First-principles data

Compound & Symmetry & System & Theory & Surface energy [J/m²] \\
\hline
Ca$_3$Zn$_9$Al$_2$(001) surface & Immm & Ca-terminated, with 2 Zn beneath & r2SCAN meta-GGA & 0.98 \\
Tm$_2$NiSn$_6$(001) surface & Cmmm & terminated by half a plane of Tm$_2$Sn$_2$, with NiSn$_4$ beneath & r2SCAN meta-GGA & 1.10 \\